DFT results

When Mg on the Al site at the 180° domain boundary on the (21-30) plane in wurtzite AlN (IDB* wall with kinks 2½ cells apart that move as it steps, under +2% biaxial strain transverse to the polar axis, one defect of charge -1 per 82 Å² of wall) is calculated with r2SCAN+rVV10, the distance from Mg to its nearest bonded neighbor at the lowest-energy domain-wall site is 2.03 Å, the Bader charge on Mg at the lowest-energy domain-wall site is 1.70 e, the minimum Mg bond length in the lower-energy domain is 2.05 Å and the Bader charge of Mg in its preferred domain is 1.70 e.